First-principles data

optB88-vdW//rev-vdW-DF2 run on Al(CH3CH(CH2)CH3)2(CH3O) adsorbed on Al-terminated D023-ZrAl3(110) (remark: the same calculation in rev-vdW-DF2 missed its lab check; some starts fell apart, so it may be short-lived) finished: adsorption energy E_ads (negative = bound) = -2.26 eV, ΔEf [Al(s), CH4(g), H2O(g), H2(g) reference] = 2.99 eV
HSE06 run on cubic diamond (carbon), Si(C)–B(C) pair, charge 0, spin 1/2, about C3v symmetry, nucleus: C with 4 C at 1.53 to 1.55 Å, 4.2 Å from the atom with the most spin, mean of 3 alike finished: ¹³C hyperfine A-tensor eigenvalue closest to zero = 3.11 MHz, ¹³C hyperfine tensor eigenvalue with the second-largest absolute value = 3.20 MHz, ¹³C hyperfine tensor eigenvalue with the largest absolute value = 9.93 MHz, core spin-polarisation contribution to the ¹³C Fermi contact term = -2.19 MHz
ωB97X-D3(BJ) run on intermediate of the gas-phase ligand exchange Hf(N(CH3)2)4 + AlI3 → Hf(N(CH3)2)3I + Al(N(CH3)2)I2, singlet, with both the old and the new bonds, off the path finished: separation of the aluminum and nitrogen atoms between which the reaction forms a bond = 1.90 Å, aluminum-nitrogen bond order from Mayer analysis for the bond that the reaction forms = 0.73
PBEsol run on cubic cobalt monoaluminide (Pm-3m), in uniaxial strain normal to (111), lateral lattice held (remark: not checked against measurements) finished: ideal strength with lateral strains fixed at zero (first peak in true stress) = 33.7 GPa, nominal tensile strain at the stress maximum = 27 %
RPBE//r²SCAN+rVV10 run on Si(100)-(2×1):H with one H per dimer atom, etch step (*Si)2(*SiH)SiH + H2O2(g) → (*Si)(*SiH)SiH(OH) + *Si(OH) (H2O2 breaking the Si-Si back bond; doped with P; P in place of a subsurface Si, two bonds from the site), 1.18 nm² cell (remark: not checked against measurements; a state is metallic, and so sensitive to the k-mesh; for very heavy doping, and the dopant's effect is uncertain by about 0.1 eV) finished: ΔE (separated reactants → product) = -3.07 eV
harmonic transition-state theory on optB88-vdW//rev-vdW-DF2 run on surface reaction Si3H8* → SiH3SiH2SiH2* + H* on CoSi (100), Co/Si-terminated, carrying 1.9 Cp per nm² beforehand, 1.56 nm² cell (remark: the same calculation in rev-vdW-DF2 missed its lab check on clean surfaces' barriers; an adsorbate has partly split; an adsorbed state may be short-lived; it may split as it lands) finished: log10(kf/s⁻¹) at 200 °C = 10.8, log10(kf/s⁻¹) at 300 °C = 11.3, log10(kf/s⁻¹) at 400 °C = 11.6
r²SCAN molecular dynamics run on initially clean Mo(100) surface with N at a coverage of 1.3 × 10¹⁴ cm⁻², recoil ejection of Mo from the surface, kick along the outward normal to the Mo atom, which has 9 Mo-Mo and 1 Mo-N bonds to the surface and lies 0.60 Å below the highest atom, 0.79 nm² cell at 0 K, one trajectory after a recoil of 6.792 eV finished: ΔE_pot at 169.25 fs = 5.88 eV, ΔE_pot at 222.58 fs = 6.12 eV
RPBE run on Nb diffusion along the (11-21)[1-100] symmetric tilt grain boundary in hcp Ru (remark: the same calculation in r2SCAN missed its lab check) finished: energy of substitutional Nb relative to the lowest-energy Nb configuration there = 0.00 eV, energy of the Nb–vacancy complex on Ru sites above the most stable Nb configuration there = 1.54 eV
r²SCAN run on amorphous In-Ga-Zn oxide (In:Ga:Zn = 2:1:3), O atom (bonded to 2 In and 2 Zn; 2.66 Å from the defect) at an O vacancy holding two H (charge 0; as two H on metals; the missing O was bonded to 3 In and 1 Zn; nearest metals In at 2.0 Å, Zn at 2.3 Å, In at 2.5 Å, In at 2.5 Å and Zn at 2.6 Å) (remark: not checked against measurements; a learned potential made the glass; with the core hole its sign may differ) finished: O 1s binding energy shift in the initial-state approximation, relative to the O mean in the pristine film = 0.13 eV, O 1s BE shift (initial state only, same atom, defective minus pristine) = 0.12 eV
TASK on r²SCAN geometries run on hexagonal AlN (P63mc) with S substituting for 6.25% of the N atoms (3.0×10²¹ cm⁻³), periodic array of neutral dopants, at the undoped r2SCAN lattice, no spin-orbit coupling (remark: not checked against measurements) finished: theoretical mean height above the valence band edge of the majority-spin impurity band in the forbidden gap = 3.58 eV, theoretical lower edge of the majority-spin in-gap impurity band relative to the VBM = 3.06 eV, theoretical upper edge of the majority-spin impurity band in the gap, measured from the valence band maximum = 3.84 eV, degree of filling of the spin-majority impurity band in the forbidden gap = 100 %, proportion of the impurity-induced majority-spin gap states residing on sulfur = 1 %, contribution of the atoms neighboring S to the majority-spin in-gap impurity band = 37 %
ωB97M-V//r²SCAN+rVV10 run on SrF2(111), reaction Sr* + 2 F* + Ga(NMe2)3(g) → Sr vacancy + SrF(NMe2)(g) + GaF(NMe2)2(g) at a top Sr atom (originally bonded to 7 F), 1.29 nm² cell (remark: r2SCAN+rVV10 missed its lab check on which materials etch) finished: overall reaction energy, normalized per atom removed = 7.88 eV
ωB97M-V/SMD//B3LYP-D4 run on the aqueous oxidation of the Si-Sb bond of Si(OH)3-SbH2 (a cluster model of antimony-doped silicon) by H2O2, 3 further explicit waters, etchant at 1 mol/L, multistep oxidation (remark: this method missed its lab check) finished: Gibbs free energy of activation ΔG‡ at 25 °C for the greatest climb from the reactants or any previously reached minimum = 102.0 kJ mol⁻¹, log10 of the per-bond transition state theory rate in s⁻¹ at 25 °C in 1 M etchant = -5.1, Eyring log(k2/M⁻¹ s⁻¹) per bond at 25 °C and infinite dilution = -5.1
DD-PBE0 on HSE06 geometries run on ZrSiO4 (I41/amd), Al on Si's site next to P on Si's site, charge +1, spin 1/2, about Cs symmetry, nucleus: O with 1 Si at 1.63 Å and 2 Zr at 2.12 to 2.31 Å, 2.79 Å from the atom with the most spin, mean of 2 alike finished: isotropic ¹⁷O hyperfine constant A_iso = -5.50 MHz, axial component of the ¹⁷O hyperfine tensor, (A∥ − A_iso)/2 = -5.65 MHz, nuclear quadrupole coupling constant of ¹⁷O = 2.86 MHz, spin density integrated over the atom's Voronoi cell = 0.030 electrons
ωB97M-V/SMD//B3LYP-D4 run on aqueous cleavage of the Si-Ge bond of Si(OH)2-Ge on an edge of a ten-atom cage cut from silicon and capped with H, as on a (100) face, with Si elsewhere (a cluster model of SiGe) by F⁻, 3 further explicit waters, etchant at 1 mol/L, associative path (remark: this method missed its lab check) finished: E_elec(RC) rel. to isolated reactants = -63.3 kJ mol⁻¹, electronic energy of the first transition state (Si-F bond formation) relative to the separated reactants = -41.8 kJ mol⁻¹, electronic energy change from the separated reactants to the first intermediate (adduct) = -64.1 kJ mol⁻¹, ΔE_elec of the Si–Ge bond-breaking transition state TS2 vs. separated reactants = -64.7 kJ mol⁻¹, electronic energy of the second intermediate (bond cleaved, new group on the central atom) relative to the separated reactants = -81.2 kJ mol⁻¹, electronic energy of the third saddle point (H transfer) relative to the separated-reactant limit = -48.1 kJ mol⁻¹
TASK run on Ga-site Ge near the a-Al2O3/a-InGa3Zn2O8 interface, 0.6 Å into the amorphous InGa3Zn2O8 from interface 1, at a site bonded to 4 O (remark: one site in one model; one charge is only metastable; the glass itself may hold the carrier; the same calculation in HSE06 missed its lab check) finished: (+1/0) charge transition level above the VBM of amorphous InGa3Zn2O8 = 3.46 eV, (+1/-1) charge transition level above the VBM of amorphous InGa3Zn2O8 = 2.83 eV
rev-vdW-DF2 run on the reaction Ir(cyclo[CCHCHCHCH])(CH2CHCHCH2)* → Ir(CH2CHCHCH2)* + cyclo[CCHCHCHCH]* on Ir(100) (remark: this method missed its lab check; an adsorbate's ring lies on the surface, and has nearly left its metal) finished: reaction barrier measured from the adsorbed reactant = 0.73 eV
r²SCAN run on amorphous indium zinc oxide with an atomic In:Zn ratio of 1:3, O atom (bonded to 1 In and 3 Zn; 3.11 Å from the defect) at interstitial H (charge +1; as a hydroxyl; nearest metals Zn at 2.4 Å, Zn at 2.4 Å, Zn at 2.6 Å, Zn at 2.6 Å and In at 2.6 Å) (remark: not checked against measurements; a learned potential made the glass; without the cell's charged background, about 0.2 eV higher per unit of positive charge; with the core hole its sign may differ) finished: O 1s binding energy shift in the initial-state approximation, relative to the O mean in the pristine film = 0.16 eV, O 1s BE shift (initial state only, same atom, defective minus pristine) = -0.03 eV
r²SCAN on r²SCAN+rVV10 geometries run on clean Al(111), surface Al atom (bonded to 6 Al, and to Cl of the adsorbate; 0.3 Å above the adsorbate-free surface's top heavy atom) beside the adsorbed product of the step TiCl4 → TiCl3* + Cl*, coverage 0.91 per nm² (remark: the product may have lower forms) finished: ground-state QTAIM charge of Al = 0.83 e, Bader charge of Al with the core hole (hole charge included) = -0.41 e
DD-r²SCAN run on β-Ga2O3 (C2/m), Hf on Ga's site next to a vacancy of O, on the Ga site with 6 O neighbours at a mean 2.00 Å and the O site with 3 Ga neighbours at a mean 1.87 Å, net spin 1 μB at charge +2 and 0 μB at charge +1, in a metastable form at charge +2 (remark: one charge is never the lowest (negative U); the pair isn't bound at some charges; such values missed their lab check) finished: structural relaxation energy of the q = +2 state from the atomic positions of the q = +1 state = 1.41 eV, SHR in charge state +2, from the geometry of charge state +1 = 52, ħω_eff, charge state q = +2, along the +2/+1 configuration coordinate = 23 meV, structural relaxation energy of the q = +1 state from the atomic positions of the q = +2 state = 1.56 eV, SHR in charge state +1, from the geometry of charge state +2 = 48, ħω_eff, charge state q = +1, along the +2/+1 configuration coordinate = 29 meV
HSE06 on r²SCAN geometries run on amorphous In-Ga-Zn oxide (In:Ga:Zn = 1:1:2), Ga atom (bonded to 4 O; 3.73 Å from the defect) (the lower in coupling of 2 such) at an O vacancy with one H 4.8 Å away (charge -1; as H on metal; the missing O was bonded to 1 In and 2 Zn; the metals nearest to the vacant site are In at 1.4 Å, Zn at 2.0 Å, Zn at 2.5 Å, Zn at 3.1 Å and Zn at 3.3 Å) (remark: such values missed their lab check; a learned potential made the glass; metals trap two of the electrons, and in HSE06 such forms are almost never as stable as charge +1) finished: ⁷¹Ga quadrupole coupling constant (C_Q) = -19.6 MHz
r²SCAN+rVV10 run on 5L-MoSe2 in the AbA/BcB/AbA/CaC/AbA stacking configuration, sites lettered from the bottom, anions in capitals (remark: not checked against measurements) finished: EC − E_vac,top at 0.56 of the Γ→K path = -4.134 eV, layer-resolved CBM weight (layer 1, numbered bottom to top) = 4 %, layer-resolved CBM weight (layer 2, numbered bottom to top) = 13 %, layer-resolved CBM weight (layer 3, numbered bottom to top) = 31 %, layer-resolved CBM weight (layer 4, numbered bottom to top) = 40 %, layer-resolved CBM weight (layer 5, numbered bottom to top) = 13 %
r²SCAN run on amorphous In-Zn oxide (In:Zn = 2:1), In atom (bonded to 6 O; 3.00 Å from the defect) at an O vacancy with one H 3.1 Å away (charge -1; as H on metal; the missing O was bonded to 3 In; the metals nearest to the vacant site are In at 1.5 Å, In at 2.1 Å, In at 2.4 Å, Zn at 2.4 Å and In at 3.6 Å) (remark: such values missed their lab check, which had only other elements; a learned potential made the glass; it may ionize in a larger cell; metals trap two of the electrons, and in HSE06 such forms are almost never as stable as charge +1; includes a lasting rearrangement of the glass) finished: ¹¹⁵In C_Q = -206 MHz, asymmetry parameter of the nuclear quadrupole interaction = 0.71
r²SCAN run on amorphous-phase In2O3, O atom (bonded to 4 In; 2.90 Å from the defect) at interstitial H (charge -1; as a hydroxyl; nearest metals In at 2.6 Å, In at 2.7 Å, In at 2.7 Å, In at 2.7 Å and In at 2.9 Å) (remark: such values missed their lab check; a learned potential made the glass; it may ionize in a larger cell; metals trap two of the electrons, and in HSE06 such forms are almost never as stable as charge +1; the sign means little, as η is near 1) finished: C_Q (e²qQ/h) of ¹⁷O = -2.09 MHz, asymmetry parameter of the nuclear quadrupole interaction = 0.99
RPBE//rev-vdW-DF2 run on SiH3SiH2SiH2 adsorbed on Si-terminated TaSi2(10-12) precovered with 7.9 CH3 per nm², 1.53 nm² cell (remark: the same calculation in rev-vdW-DF2 missed its lab check on clean surfaces; the surface itself rearranges; the layer rearranges into a higher form than its reference, and a lower one may exist; the layer has a lower arrangement that the search missed) finished: formation energy relative to SiH4(g) and H2(g) = 1.37 eV